{"compound": "rhombohedral ordered ZnS0.5Se0.5", "space_group": "#160", "system": "(11-20) surface, 3.9-Å-thick slab", "method": "DFT (PBEsol)", "surface formation energy [J/m^2]": 0.4}
{"compound": "rhombohedral scandium cadmium indium oxide ScCdInO4", "space_group": "#160", "system": "(11-20) surface, 8.5-Å-thick slab", "method": "DFT (PBEsol)", "remark": "doubtful: it includes the strain energy of another functional's geometry", "surface formation energy [J/m^2]": 1.0}
{"compound": "wurtzite AlSb", "space_group": "#186", "system": "(11-20) surface, 10.9-Å-thick slab", "method": "PBEsol+D3(BJ)", "remark": "doubtful: it includes the strain energy of another functional's geometry", "surface formation energy [J/m^2]": 0.8}
{"compound": "cubic InP", "space_group": "#216", "system": "(110) surface, 12.6-Å-thick slab", "method": "PET-OMat-S (machine-learned potential)", "surface formation energy [J/m^2]": 0.6, "measured": "surface energy 0.86 J/m² (single crystal, (110) face, indentation bend fracture)"}
{"compound": "rhombohedral ordered In0.4Ga0.2Al0.4P", "space_group": "#160", "system": "(11-20) surface, 6.0-Å-thick slab", "method": "DFT (PBEsol)", "surface formation energy [J/m^2]": 0.8}
{"compound": "orthorhombic yttrium scandium indium nitride YScInN3", "space_group": "#44", "system": "(100) surface, 5.0-Å-thick slab", "method": "DFT (PBE)", "surface formation energy [J/m^2]": 2.2}
{"compound": "cubic VIr3 intermetallic", "space_group": "#221", "system": "(111) surface, 11.0-Å-thick slab", "method": "DFT (PBEsol)", "surface formation energy [J/m^2]": 2.9}
{"compound": "tetragonal strontium cadmium silicide SrCdSi3", "space_group": "#107", "system": "(100) surface, 9.3-Å-thick slab", "method": "revPBE+D3(BJ)", "remark": "doubtful: it includes the strain energy of another functional's geometry", "surface formation energy [J/m^2]": 0.9}